Calculated properties

monoclinic HfO$_{2}$ in P2$_{1}$/c, Mg atom occupying a Hf lattice site, net spin 1 μB at charge +1 and 0 μB at charge 0
functional: DD-r²SCAN
remark: the same atoms are lower as another defect; such values missed their lab check
energy of the effective phonon mode at charge +1, 1D configuration coordinate for the +1/0 transition: 33 meV
lattice relaxation energy in charge state 0, starting from the relaxed structure of charge state +1: 1.57 eV
Huang–Rhys factor in charge state 0, starting from the geometry of charge state +1: 37
energy of the effective phonon mode at charge 0, 1D configuration coordinate for the +1/0 transition: 38 meV
spectral width of the emission at T = 0 K (e⁻ capture, initial q = +1): 0.62 eV

amorphous In-Ga-O with In:Ga = 1:5, O atom (neighbours Ga at 1.77 Å (which has 3 O), Ga at 1.79 Å (4 O); 3.15 Å from the defect) at an O vacancy (charge +1; the missing O was bonded to 1 In and 2 Ga; nearest metals Ga at 1.5 Å, Ga at 2.0 Å, In at 2.5 Å, Ga at 3.3 Å and Ga at 3.6 Å)
functional: LAK on r²SCAN geometries
remark: not checked against measurements; a learned potential made the glass; this form is never the stable one in HSE06
¹⁷O isotropic hyperfine coupling constant: -25.2 MHz
principal ¹⁷O hyperfine coupling constant of smallest magnitude: -13.4 MHz
oxygen-17 principal hyperfine parameter A of intermediate magnitude: -14.6 MHz
largest-magnitude principal value of the ¹⁷O hyperfine tensor: -47.4 MHz

gaseous InCl2Br, name: bromodichloroindium
functional: PBE0-D3(BJ)//ωB97X-D3(BJ)
remark: not checked against measurements
vertical IP: 10.94 eV
adiabatic IP: 10.45 eV
VEA: 1.24 eV
AEA: 2.45 eV
negative-ion vertical detachment energy: 3.41 eV

one hafnium atom on an unsupported 1H-WSe$_{2}$ monolayer with a pair of selenium vacancies stacked directly above one another in the two faces
functional: r²SCAN+rVV10
remark: this method missed its lab check
adsorption energy at the most stable site, relative to the isolated atom (positive = bound): 5.80 eV
energy of the transition state for crossing the sheet, with the free atom as zero: -2.71 eV
most favorable site energy measured from bulk hafnium: 0.89 eV
transition-state energy of through-layer migration, bulk hafnium as reference: 3.97 eV
energy at the most stable site relative to an adatom on the pristine sheet: -4.02 eV
E$_{TS}$ for penetration vs. adatom on the pristine sheet: -0.94 eV

K–Sr pair (neutral atoms, isolated), lowest electronic state found
functional: scalar-relativistic r²SCAN
energy of the highest occupied orbital at an internuclear distance of 1.2 Å: -3.17 eV
energy of the highest occupied orbital at an internuclear distance of 1.3 Å: -2.48 eV
energy of the highest occupied orbital at an internuclear distance of 1.4 Å: -2.04 eV
energy of the highest occupied orbital at an internuclear distance of 1.5 Å: -1.82 eV
energy of the highest occupied orbital at an internuclear distance of 1.6 Å: -1.71 eV
energy of the highest occupied orbital at an internuclear distance of 1.8 Å: -1.98 eV

surface reaction RhCl3(ads) + SiH3(ads) → RhCl2(ads) + SiH3Cl(ads) on the Si-terminated (011) surface of MnP-type RhSi (lattice parameters b < a < c)
functional: rev-vdW-DF2
remark: this method missed its lab check; further bonds break past the saddle; the top lies below the separated reactants or products
E$_{a}$ relative to separately adsorbed reactants: 0.17 eV

Ti-site co-substituted α-PbO$_{2}$-type TiO$_{2}$ (1 Al + 1 Ta, 16-f.u. cell), lowest arrangement found, stress-free
functional: r²SCAN+rVV10
remark: this method missed its lab check; these methods wrongly put other TiO2 phases below rutile; the α-PbO2-type cell's phonons weren't tested
ΔE vs. rutile: -18.3 meV per formula unit

PtHg$_{2}$ in P4/mmm, r2SCAN structure
functional: PBEsol + Boltzmann transport with a constant mean free path
remark: not checked against measurements; the lattice has imaginary phonons at 295 K in one or more functionals
orbital contribution to the transverse MR ratio (3-axis avg., B·λ = 100 T·nm): 0.41 %
orbital contribution to the transverse MR ratio (3-axis avg., B·λ = 1000 T·nm): 15 %
longitudinal Lorentz-force magnetoresistance Δρ/ρ$_{0}$ (three-axis mean, B × mean free path = 100 T nm): 0.22 %
longitudinal Lorentz-force magnetoresistance Δρ/ρ$_{0}$ (three-axis mean, B × mean free path = 1000 T nm): 8.0 %

pristine TiN(100), inhibitor layer of pyrrole (bound by pyrrole → C4H4N* + ½ H2), 1.78 nm² cell
functional: optB88-vdW//r²SCAN+rVV10
remark: r2SCAN+rVV10 missed its lab check on layers' densities and losses
saturation coverage, until sites run out or further molecules gain over 0.7 eV less than the first: 3.9 molecules per nm²

O diffusion along the Σ3 (112)[1-10] symmetric tilt grain boundary in bcc Mo
functional: r2SCAN meta-GGA
remark: this method missed its lab check
segregation energy relative to the most stable site in bulk Mo (negative = favourable): -1.63 eV

an O vacancy in amorphous InGaZnO4 (cooled at 3 K/ps), mean over sites
functional: r2SCAN meta-GGA
remark: a learned potential made the glass; not checked against measurements; the RPA puts such levels lower in energy; leaves out sites that trap nothing, so probably too deep for the whole film; some of its traps are shallow in r2SCAN, and may ionise in a larger cell
(+2/0) transition level below the conduction band: -0.28 eV
energy separation E$_{C}$ − E$_{T}$ for the +2/0 transition, each charge state having made any downhill hop: -0.42 eV
(+2/0) level depth below E$_{C}$, both charge states fixed at one site: -0.07 eV

aqueous cleavage of the Si-Si bond of SiH-Si across the dimer of a nine-atom cage cut from Si(100) and capped with H (a cluster model of silicon) by F⁻, 3 further explicit waters, etchant at 1 mol/L, associative path
functional: ωB97M-V/C-PCM//B3LYP-D4
remark: this method missed its lab check; the change with temperature is unreliable
log10(k$_{Eyring}$/s⁻¹) per bond at 80 °C with 1 mol/L etchant: -0.5

the reaction cyclo[CH(O)CHCHCHCHCHCHCH]* → cyclo[CHCHCHCHCHCHCHCH]* + O* on Cu(111)
functional: r²SCAN+rVV10//rev-vdW-DF2
remark: not checked against measurements
reaction energy at infinite separation of the adsorbed species: -0.80 eV

Ru in P6$_{3}$/mmc, H at a vacancy trap site, H next to 3 Ru, including the vacancy's formation, H taken from H2 gas
functional: r2SCAN meta-GGA
remark: not checked against measurements
solution energy E$_{sol}$ excluding zero-point energy: 2.60 eV
zero-point-corrected energy of solution ΔE$_{sol}$: 2.64 eV

gas-phase DEA process e⁻ + Re(NH$_{2}$) → Re + NH$_{2}$⁻
functional: PBE0-D3(BJ)//ωB97X-D3(BJ)
remark: not checked against measurements
0 K thermochemical threshold energy: 2.20 eV

an isolated pair of neutral Cs and Ta atoms, lowest electronic state found, classical scattering by the repulsive part of the potential, by centre-of-mass energy
functional: scalar-relativistic MP2
remark: not checked against measurements; less sure, as one determinant describes the pair poorly
momentum transfer cross-section σ$_{mt}$ at a collision energy of 100 eV: 5.94 Å²
momentum transfer cross-section σ$_{mt}$ at a collision energy of 300 eV: 3.80 Å²